## KCu2Ga3 (Cmcm), (100) surface
RPBE results
remark: relaxed again to a volume 9% larger than its try's
adsorption energy of N by RPBE: 0.38 eV

## LaCu2Ge2 (103) surface (I4/mmm)
RPBE results
adsorption energy of N by RPBE: 0.27 eV

## Y2Ru (I4/mcm), (211) surface
RPBE results
adsorption energy of N by RPBE: -1.83 eV

## Y4AlSe3 (100) surface (Pm-3m)
RPBE results
adsorption energy of N by RPBE: -0.68 eV

## ordered Hf0.75Ti0.25C (100) surface (Pm-3m)
RPBE results
adsorption energy of N by RPBE: -0.17 eV

## CeCu2Ge2 (I4/mmm), (103) surface
RPBE results
adsorption energy of N by RPBE: -0.10 eV

## CoNi3Si4 (011) surface (Pm)
RPBE results
adsorption energy of N by RPBE: 0.30 eV

## Ra3Ga5 (P63/mmc), (0001) surface
RPBE results
remark: relaxed again to a c axis 7% longer than its try's
adsorption energy of N by RPBE: 0.17 eV

## Nb3Tc (P4/mmm)
RPBE results
remark: −1.99 eV on another face
adsorption energy of N by RPBE: -2.37 eV

## LiGa (Fd-3m), (111) surface
RPBE results
remark: relaxed again to a volume 8% larger than its try's
adsorption energy of N by RPBE: 0.80 eV

## beta-cobalt aluminide (210) surface, slab: large
RPBE results
adsorption energy of N by RPBE: -1.15 eV
adsorption energy of O by RPBE: -1.02 eV
adsorption energy of N less that of O by RPBE: -0.127 eV

## La3ZnO (101) surface (Imma)
RPBE results
adsorption energy of N by RPBE: -2.11 eV